Simulation summary

monoclinic ZrO₂, nickel replacing zirconium, charge -1, spin 1/2, about C1 symmetry, nucleus: Zr with 7 O at 2.05 to 2.30 Å, 3.8 Å from the atom with the most spin / PBEsol on HSE06 geometries (remark: hardly checked against measurements for such a metal; the isotropic part lacks core polarization) / axial ⁹¹Zr hyperfine coupling b (A∥ = a + 2b): 0.25 MHz
α-AlF₃(011̄2) at its fivefold-coordinated site, ligand transfer F* + SiCl(CH3)3 → Cl* + SiF(CH3)3, which hands Cl to a top Al atom (originally bonded to 5 F), in-plane supercell area: 1.92 nm2 / r2SCAN+rVV10 (remark: not checked against measurements) / adsorption energy before reaction (negative if bound): -1.15 eV / reaction energy (from the separated reactants to the adsorbed products, before desorption): -1.20 eV
α-quartz SiO₂, oxygen–zirconium complex (Oᵢ–Zr_{Si}), net spin moment: 1 μB for charge -1, 0 μB for charge -2, metastable defect configuration for charge -2 / DFT (r2SCAN) (remark: such values missed their lab check) / relaxation energy (charge -1, from the geometry of charge -2): 1.86 eV / relaxation energy (charge -2, from the geometry of charge -1): 2.20 eV
gaseous SiPhF3, name: trifluoro(phenyl)silane / G0W0@ωB97X-D3(BJ)//ωB97X-D3(BJ) (remark: not checked against measurements) / binding energy of occupied level 16 (counted from the highest, with levels of like energy grouped): 20.3 eV / binding energy of occupied level 17 (counted from the highest, with levels of like energy grouped): 24.1 eV / binding energy of occupied level 18 (counted from the highest, with levels of like energy grouped): 26.9 eV / binding energy of occupied level 19 (counted from the highest, with levels of like energy grouped): 37.5 eV / binding energy of occupied level 20 (counted from the highest, with levels of like energy grouped): 38.3 eV
cubic Y2O3 (Ia-3), Co on Y's site, on the Y site with 6 O neighbours at a mean 2.28 Å, net spin 4 μB at charge 0 and 3 μB at charge -1 / hybrid DFT (HSE06) (remark: the carrier changes its orbital on the way; a real capture probably passes through an excited state; the host also self-traps holes; from an extrapolated curve; such barriers missed their lab check, and real ones can be far lower) / classical capture barrier from the configuration-coordinate curves (hole capture at charge -1): 0.19 eV
As2Se3 (C2/m), Ca on As's site, on the 4i site with 6 Se neighbours at a mean 2.68 Å / r2SCAN+rVV10 / distance from the Ca atom to its nearest neighbour, Se (charge -1): 2.84 Å / displacement of the Ca atom from the lattice site (charge -1): 0.21 Å
amorphous HfO₂ film on amorphous InGa₃Zn₂O₈, added F atom (bonded to 1 Ga at 1.92 Å and 1 In at 2.09 Å with an angle of 131°; 2.5 Å into the amorphous InGa3Zn2O8 from the interface) at an O vacancy with added 2 F (charge 0; 2.4 Å into the amorphous InGa3Zn2O8 from the interface) in a stack / HSE06 ΔSCF (remark: atoms' shifts narrowly missed their lab check; one small model of the interface) / core-level F 1s binding energy (from the valence band maximum of amorphous InGa3Zn2O8, calibrated to one measured line): 682.59 eV
monoclinic HfO2(010) between TiN(001) electrodes with 3.7 more O per nm², Si on Hf's site (3.6 Å into the monoclinic HfO2(010) from the electrode's outer plane; nearest its centre are Si at 0.0 Å, O at 1.6 Å and O at 1.6 Å) in a stack / PBEsol on r2SCAN geometries (remark: atoms' shifts narrowly missed their lab check; one small model of the interface; includes a wider rearrangement of the stack) / initial-state Hf 4f binding-energy shift caused by the defect (one atom 3.1 Å from the defect's centre): 0.09 eV / initial-state O 1s binding-energy shift caused by the defect (one atom 3.3 Å from the defect's centre): 0.03 eV / initial-state Hf 4f binding-energy shift caused by the defect (one atom 3.4 Å from the defect's centre): 0.21 eV / initial-state O 1s binding-energy shift caused by the defect (one atom 3.4 Å from the defect's centre): 0.06 eV / initial-state Ti 2p binding-energy shift caused by the defect (one atom 3.5 Å from the defect's centre): 0.39 eV / initial-state Hf 4f binding-energy shift caused by the defect (one atom 3.5 Å from the defect's centre, the lower in value of 2 sorts there): -0.05 eV